DFT results

the aqueous cleavage of the Ga-O bond of Ga(OH)2(H2O)-OSn(OH)3 (a cluster model of an oxide of In, Ga, Zn or Sn, such as IGZO or ITO) by water (hydrolysis in pure H₂O, 3 explicit waters in addition to the reactants) was studied in ωB97M-V/SMD//B3LYP-D4 (remark: this method missed its lab check; the metal has fewer neighbors than in many solids, so may react far more easily than its film; the metal may hold too few waters; ωB97M-V's barriers on metals are below measured ones; forms with a further bridge, which can be much lower, were left out), where its Gibbs energy barrier at 25 °C (largest rise from the reactants or any minimum reached first) equals 33.4 kJ/mol and its log10 of the Eyring rate per bond in s⁻¹ (25 °C, in pure water) equals 6.9.